DFT results

Fe4Co3 (I4/mmm, #139)
functional: HSE06
magnetic moment: 2.53 μB per atom